According to HSE, rhombohedral LiRuF6 (R-3, No. 148) (remark: without LO-TO splitting) has a highest zone-center phonon frequency of 690 cm⁻¹.

According to PET-OMAD-S (machine-learned potential), orthorhombic Ti2Si3 (Fdd2, No. 43) (remark: without LO-TO splitting) has a highest zone-center phonon frequency of 428 cm⁻¹.

At the SCAN level, rhombohedral Ti3Ru4Ir (R-3m, No. 166) shows a density of states within about 0.2 eV of the Fermi level of 0.766 states/eV per atom.

According to HSE, tetragonal Nb2TaIr (P42/mmc, No. 131) has a calculated band gap of 0.00 eV.

According to r²SCAN, tetragonal Mg4CdS5 (I-4m2, No. 119) has a bulk modulus of 61 GPa.

At the vdW-DF level, Sr2ZrFeO6 (Fm-3m) shows a density of states within about 0.2 eV of the Fermi level of 0.406 states/eV per atom, a spin polarisation near the Fermi level of -99.89 % and a largest spin moment on one atom of 1.721 μB.

At the DFT-LDA level, orthorhombic MgHg2Se2Te (Imm2, No. 44) (remark: doubtful: it includes the strain energy of another functional's geometry) shows a formation energy of -0.46 eV per atom.

At the HSE level, hexagonal Ti2ZnN (P63/mmc, No. 194) shows a calculated band gap of 0.00 eV.